Calculations on Si2CGe (Cm) (-2.4% uniaxial strain along [100]) with PBE+D3(BJ) yield a computed band gap of 0.00 eV.
Calculations on Si2GeO6 (C222, No. 21) ((001) plane strained biaxially by +0.75%) with GGA-PBEsol yield a volume of 14.7 Å³/atom.
Calculations on Hf3V2S10 (P-3m1, No. 164) with DFT-LDA yield a magnetic moment of 0.14 μB/atom.
Calculations on In2AsP (P-4m2, No. 115) with HSE yield a computed band gap of 0.65 eV.
With PW91, we obtain for C15 ZrW2 ((001) plane strained biaxially by -3.6%) (remark: without LO-TO splitting) a highest zone-center phonon of 276 cm-1.
With GGA-PBEsol, we obtain for W3Cu2Al4 (C222, No. 21) a volume of 14.4 Å³/atom.
Calculations on Cu2HgSiTe4 (Ama2, No. 40) with PBE0 (remark: doubtful: it includes the strain energy of another functional's geometry) yield an energy relative to the I-42m order of 25.89 meV/atom.
With revPBE, we obtain for HgCdC2O6 (R-3, No. 148) (remark: doubtful: it includes the strain energy of another functional's geometry) a formation energy of -1.10 eV/atom.
Calculations on Pb3Ti2SnO9 (Cm, No. 8) with optB86b-vdW (remark: doubtful) yield an electron effective mass of 1.43 m_e.
Calculations on Hf2SSe3 (P-3m1, No. 164) (ordering with P-3m1 symmetry, 25% of pairs unlike) with GGA-PBEsol (remark: doubtful: the gap is so narrow that the bands may be inverted) yield a hole mass (harmonic mean over directions) of 0.252 m_e.
With CHGNet 0.3.0 (machine-learned potential), we obtain for InGaO3 (Cm, No. 8) (-1.6% [001] uniaxial strain) an energy relative to the unstrained cell of 0.785 meV/atom and a uniaxial stress, positive in tension of -1.180 GPa.
With DFT-LDA, we obtain for a sheet of SnZrS4 an ionization potential of 6.75 eV.